DD-PBE0 on HSE06 geometries predicts that interstitial Ta in β-Si3N4 [P63/m] (charge +2, spin 3/2, about S6 symmetry, nucleus: Si with 4 N at 1.72 to 1.74 Å, 4.55 Å from the atom with the most spin, mean of 6 alike) (remark: the isotropic part lacks core polarization) has an isotropic ²⁹Si hyperfine coupling a of -0.40 MHz and an axial ²⁹Si hyperfine coupling b (A∥ = a + 2b) of 0.12 MHz. r²SCAN on HSE06 geometries predicts that a Cl_C-O_i pair in 4H-SiC (4H polytype, charge 0, spin 1/2, on the quasi-cubic site of C, about Cs symmetry, nucleus: Si with 4 C at 1.87 to 1.90 Å and 1 Si at 2.59 Å, 2.59 Å from the atom with the most spin, mean of 2 alike) (remark: rough, as it's sensitive to the k-mesh; the isotropic part lacks core polarization) has an isotropic ²⁹Si hyperfine coupling a of -17.9 MHz and an axial ²⁹Si hyperfine coupling b (A∥ = a + 2b) of -1.48 MHz. PBEsol on HSE06 geometries gives a Ge_Si-V_Si pair in diamond cubic Si (charge +1, spin 1/2, about Cs symmetry, nucleus: Si with 4 Si at 2.35 to 2.36 Å, 3.84 Å from the atom with the most spin) (remark: sensitive to the k-mesh; the isotropic part lacks core polarization) an isotropic ²⁹Si hyperfine coupling a of -21.8 MHz and an axial ²⁹Si hyperfine coupling b (A∥ = a + 2b) of -4.22 MHz. HSE06 hybrid DFT predicts that Zr on Si's site next to interstitial H in alpha-quartz SiO2 [P3221] (charge 0, spin 1/2, about C1 symmetry, nucleus: Si with 4 O at 1.61 to 1.67 Å, 3.14 Å from the atom with the most spin) (remark: this charge is never the stable one; the isotropic part lacks core polarization) has an isotropic ²⁹Si hyperfine coupling a of -11.6 MHz and an axial ²⁹Si hyperfine coupling b (A∥ = a + 2b) of -4.39 MHz.